DFT results

HSE06 predicts that BeHgS₂(010) [Pmn2₁] (film 15.3 angstroms in thickness) has a calculated Eg of 2.1 eV.
HSE06 predicts that Ca₂LaBiO₆ [R3̄] has a calculated Eg of 4.1 eV.
LDA gives YMoN₃ [P2₁/m] a calculated Eg of 1.2 eV.
PBEsol+D3(BJ) gives Cd₃STe₂ [P3m1] (remark: doubtful: the gap is so narrow that the bands may be crossed or inverted) a calculated Eg of 0.1 eV.
HISS gives BaFeTeO₆(112̄0) [P312] (film 7.6 angstroms in thickness) a calculated Eg of 0.4 eV.
LDA gives Ca₂Zn₃Al(010) [Cm] (film 8.9 angstroms in thickness) a calculated Eg of 0.0 eV.
HSE06 gives FePd₂Ni₆(100) [C2/m] (film 10.2 angstroms in thickness) a calculated Eg of 0.0 eV.
MS0 predicts that a slab model of the (010) surface of AgIn₅ (thickness ~13 Å, Cd replacing the outermost In atoms) has a calculated Eg of 0.0 eV.
GW (G0W0@PBEsol) gives Sr₇PbO₈ [Fm3̄m] a calculated Eg of 4.1 eV.
HSE06 predicts that Mg₃Hg₂STe₄ [Cm] has a calculated Eg of 1.1 eV.
HSEsol predicts that NbMo(100) [P4/nmm] (film 9.0 angstroms in thickness) has a calculated Eg of 0.0 eV.
PBEsol gives Pb₆Se₅Te [C2/m] a calculated Eg of 0.2 eV.
PBEsol predicts that MgZnSi₂O₆ [C2/c] has a calculated Eg of 4.0 eV.
HSE06 gives ordered Si₁.₅Ge₀.₅C [Cmc2₁] a calculated Eg of 1.9 eV.
PBEsol gives the (11-20) surface of YZrPSe [R3m] (7.5 Å film) a calculated Eg of 0.0 eV.
optPBE-vdW gives VMnCoSi [F-43m] a calculated Eg of 0.0 eV.
HSE06+D3 predicts that PbCdI₄ [C2/m] has a calculated Eg of 2.9 eV.
TASK gives Hf₂In₅(100) [P4/mbm] (film 10.2 angstroms in thickness) a calculated Eg of 0.0 eV.
HSE12s+SOC predicts that YbAl₂Ge₂(0001) [P3̄m1] (film 6.7 angstroms in thickness) (remark: doubtful) has a calculated Eg of 0.6 eV.
HSE06 gives the (100) surface of La3Cu2Zn7 [C2/m] (4.4 Å film) a calculated Eg of 0.0 eV.
PBEsol predicts that MnCo₄ [I4/m] (remark: doubtful) has a calculated Eg of 0.0 eV.
LDA (VWN)+SOC predicts that Mg4SiGe [P4/mmm] has a calculated Eg of 0.0 eV.
HSE12s predicts that TaNi₄Al₅(110) [P4/mmm] (film 8.0 angstroms in thickness) has a calculated Eg of 0.0 eV.
HSE06 gives LaCuS₂(112̄0) [P3m1] (film 10.1 angstroms in thickness) a calculated Eg of 2.6 eV.